DFT results

With r2SCAN meta-GGA, we obtain for TiWO5 in P21/c a calculated smallest valence-to-conduction band separation at the same k-point of 2.86 eV.
Calculations on the (10-1) surface of Mn4Al11 in P-1 with r2SCAN meta-GGA yield a surface energy of 1.47 J/m².
As measured, Cr2S3 (phase not stated) has a density of 3.77 g/cm³ (292 K) and a cohesive energy of 4.05 eV per atom (heats of formation). With r²SCAN+rVV10, we obtain for chromium(III) sulfide in R3̄c, #167 a calculated density of 3.93 g/cm3 and a cohesive energy of 4.40 eV/atom.
Calculations on CoGaGeO₅ in P2₁/c, #14 with r²SCAN+U yield a volume per atom of 10.1 Å³ per atom.